Computed values

crystal & system & theory & closest C(ads)–Ru(surf) contact [Å] & longest C-C bond length in the adsorbate [Å] \\
\hline
CH$_{2}$C(C)C(C)CH$_{2}$ on O/Ru(0001) at an O precoverage of 11.8 atoms/nm² & A = 1.02 nm² & rev-vdW-DF2 & 2.00 & 1.51 \\